{"formula": "α-cristobalite SiO2 (101) with silanol number α_OH = 4.9 nm⁻² (single silanols)", "case": "C atom (in C7H19HfN2O; bonded to 3 H and O) of the adsorbed product of the step O-Hf(NEtMe)3* + MeOH → O-Hf(NEtMe)2(OMe)* + HNEtMe (earlier: Hf(NEtMe)4 binds at O-H and loses NEtMe as HNEtMe), surface concentration Γ = 0.61 nm⁻²", "xc": "r²SCAN ΔSCF on r²SCAN+rVV10 geometries", "remark": "its lab check passed, but had no case like this; the product may have lower forms", "E_B(C 1s) (adsorbate-free surface E_vac = 0, calibrated to one experimental line) [eV]": 291.63}
{"formula": "Ru(0001) surface with a monolayer of hydrogen adsorbed at fcc hollow sites", "case": "C atom (in C4HF6; bonded to 3 F and C) of reacted hexafluorobutadiene (turned into C4HF6 (with H from the slab, on Ru)), surface concentration Γ = 0.99 nm⁻²", "xc": "r²SCAN ΔSCF on r²SCAN+rVV10 geometries", "remark": "its lab check passed, but had no case like this; other products may be lower", "binding energy E_b of the carbon 1s level with respect to the Fermi energy after calibration to one experimental line [eV]": 291.23}